Within r2SCAN+rVV10, monoclinic Ba2SrSn2As4 (C2/m) is found to have a mean Bader charge (Ba) of 1.34 e, a mean Bader charge (Sr) of 1.41 e, a mean Bader charge (Sn) of 0.41 e and a mean Bader charge (As) of -1.23 e.

rhombohedral ScMg3Pd3 (R3m) was studied in DFT-r2SCAN, where its resistivity times mean free path along worst axis equals 20.0 ×10⁻¹⁶ Ω m².

triclinic Ti13Fe2 (P-1) was studied in DFT-r2SCAN, where its largest spin moment within a sphere equals 0.86 μB.

Within DFT-r2SCAN, AcMgZn2In (I-4m2) is found to have a nearest neighbours (Zn–Zn) of 2.51 Å, a nearest neighbours (Mg–Zn) of 2.80 Å, a nearest neighbours (Zn–In) of 2.80 Å and a nearest neighbours (Ac–Zn) of 3.43 Å.